DFT results

According to r2SCAN+rVV10, the tetragonal AgMg2AlTe4(1 1 0) surface (space group I-42m) (top layer AgAlTe2, then Te and, on the other side, top layer Te, then 2 Mg) has an averaged surface energy E_surf of 0.46 J/m², an energy of the lowest unoccupied surface state below the CBM of 0.14 eV and an isotropic part of the mean tensile surface stress of 0.4 N/m.

At the r2SCAN+U level, the (001) surface of γ-MnO2 (space group C2/m) (ending in O over O and Mn and, on the other side, ending in O over Mn) shows an averaged surface energy E_surf of 1.09 J/m², an energy of occupied surface states above the valence band maximum of 0.20 eV, an energy of the lowest unoccupied surface state below the CBM of 0.30 eV and an isotropic part of the mean tensile surface stress of 0.6 N/m.

According to r²SCAN, the cubic Nb3Cr3N(1 0 0) surface (space group Fd-3m) (top layer Cr2N2, then 2 Cr and, on the other side, top layer 2 Cr, then Nb) has an averaged surface energy E_surf of 2.78 J/m² and an isotropic part of the mean tensile surface stress of 0.3 N/m.

At the r2SCAN+rVV10 level, the (0001) surface of Ba2PtCu (space group R3m) (ending in Ba over PtCu) shows an averaged surface energy E_surf of 0.26 J/m², a work of cleavage of 33.0 meV Å⁻² and an isotropic part of the mean tensile surface stress of -0.2 N/m.

At the r²SCAN level, the tetragonal DyPd2Si2(0 0 1) surface (space group I4/mmm) (top layer a half-occupied layer of Si, then Dy and, on the other side, top layer a half-occupied layer of Si, then 2 Pd) shows an averaged surface energy E_surf of 1.65 J/m² and an isotropic part of the mean tensile surface stress of 1.3 N/m.

According to r²SCAN, the tetragonal Ba2Ti2Fe2As4O(1 0 1) surface (space group I4/mmm) (top layer As, then Ti and, on the other side, top layer As, then Fe) has an averaged surface energy E_surf of 1.08 J/m² and an isotropic part of the mean tensile surface stress of 0.4 N/m.

At the r²SCAN level, the tetragonal Sc2MgPd4Al(1 0 0) surface (space group P4/mmm) (top layer ScPd2Al, then ScMgPd2 and, on the other side, top layer ScMgPd2, then ScPd2Al) shows an averaged surface energy E_surf of 1.31 J/m² and an isotropic part of the mean tensile surface stress of 1.7 N/m.

According to r²SCAN, the orthorhombic Ga3Al(0 1 0) surface (space group Cmmm) (top layer 2 Ga, then GaAl and, on the other side, top layer GaAl, then 2 Ga) has an averaged surface energy E_surf of 0.57 J/m² and an isotropic part of the mean tensile surface stress of 2.4 N/m.

According to r²SCAN, the double perovskite Ba2NiOsO6(1 0 0) surface (top layer Ba2O2, then NiOsO4 and, on the other side, top layer NiOsO4, then Ba2O2) has an averaged surface energy E_surf of 1.21 J/m² and an isotropic part of the mean tensile surface stress of 2.3 N/m.

At the r²SCAN level, the triclinic Ag3AuF12(0 0 1) surface (space group P-1) (top layer F, then F and F) shows an averaged surface energy E_surf of 0.27 J/m² and an isotropic part of the mean tensile surface stress of 0.3 N/m.

At the r²SCAN level, the tetragonal Y14ScIn(1 0 0) surface (space group P4/mmm) (top layer 4 Y, then Y3Sc and, on the other side, top layer Y3In, then 4 Y) shows an averaged surface energy E_surf of 1.07 J/m² and an isotropic part of the mean tensile surface stress of 0.7 N/m.

According to r²SCAN, the perovskite cesium cadmium fluoride(2 1 0) surface (top layer F (out of CdF2), then Cs (out of CsF) and CdF2 and, on the other side, top layer F (out of CsF), then CdF (out of CdF2) and CsF) has an averaged surface energy E_surf of 0.55 J/m², an energy of occupied surface states above the valence band maximum of 0.46 eV and an isotropic part of the mean tensile surface stress of 0.4 N/m.

According to r²SCAN, the orthorhombic WMoNiB2(1 1 2) surface (space group Imm2) (top layer B, then Mo and, on the other side, top layer B, then W) has an averaged surface energy E_surf of 3.14 J/m² and an isotropic part of the mean tensile surface stress of 4.4 N/m.

At the r²SCAN level, a (0 0 1) slab of tetragonal tricopper silicide (Cu3Si) (space group I4/mmm) (top layer 2 Cu, then CuSi and, on the other side, top layer CuSi, then 2 Cu) shows an averaged surface energy E_surf of 1.65 J/m² and an isotropic part of the mean tensile surface stress of 1.1 N/m.

According to r²SCAN, the cubic EuPt4In(1 1 1) surface (space group F-43m) (top layer 3 Pt, then In and, on the other side, top layer Eu, then Pt) has an averaged surface energy E_surf of 1.36 J/m² and an isotropic part of the mean tensile surface stress of 1.5 N/m.

At the r²SCAN level, the (10-10) surface of Sc3AuGa5 (space group P-62m) (ending in ScAuGa over Ga and, on the other side, ending in Ga over Ga and Sc) shows an averaged surface energy E_surf of 1.29 J/m² and an isotropic part of the mean tensile surface stress of 1.7 N/m.

At the r²SCAN level, the (110) surface of ScNi4Sn (space group F-43m) (ending in 2 Ni over ScNi2Sn and, on the other side, ending in ScNi2Sn over 2 Ni) shows an averaged surface energy E_surf of 1.82 J/m² and an isotropic part of the mean tensile surface stress of 1.1 N/m.

According to r²SCAN, the hexagonal Sc6FeGa2(11-20) surface (space group P-62m) (top layer 2 Sc, then FeGa2 and, on the other side, top layer Sc, then 2 Sc) has an averaged surface energy E_surf of 1.27 J/m² and an isotropic part of the mean tensile surface stress of 1.5 N/m.

According to r²SCAN, the (001) surface of BaIrSn3 (space group I4mm) (ending in Ba over Sn and, on the other side, ending in Ir over 2 Sn) has an averaged surface energy E_surf of 1.05 J/m² and an isotropic part of the mean tensile surface stress of -0.2 N/m.

At the r²SCAN level, the (001) surface of Sc6Zr2O (space group C2/m) (ending in ScZr over ScZr and, on the other side, ending in 2 Sc over O) shows an averaged surface energy E_surf of 1.35 J/m² and an isotropic part of the mean tensile surface stress of 0.4 N/m.

At the r2SCAN+rVV10 level, the rhombohedral SrZr4Se8(01-12) surface (space group R-3m) (top layer 2 Se, then 2 Zr and, on the other side, top layer 2 Se, then SrZr2) shows an averaged surface energy E_surf of 0.57 J/m² and an isotropic part of the mean tensile surface stress of 0.4 N/m.

According to r²SCAN, the chalcopyrite copper gallium sulfide(1 0 1) surface (top layer Cu, then S and Cu and, on the other side, top layer S, then Ga, S and Ga) has an averaged surface energy E_surf of 0.59 J/m² and an isotropic part of the mean tensile surface stress of -0.1 N/m.

According to r²SCAN, the orthorhombic Pd2As(0 0 1) surface (space group Cmc21) (top layer Pd, then Pd and Pd and, on the other side, top layer Pd, then As) has an averaged surface energy E_surf of 1.24 J/m² and an isotropic part of the mean tensile surface stress of 1.9 N/m.

At the r²SCAN level, the G-phase Ti6Ni7Al16(1 1 0) surface (top layer 2 Ti (out of Ti2Al2), then Ti2Ni3Al8 and, on the other side, top layer 2 Al (out of Ti2Al2), then 2 Al) shows an averaged surface energy E_surf of 2.00 J/m² and an isotropic part of the mean tensile surface stress of 1.9 N/m.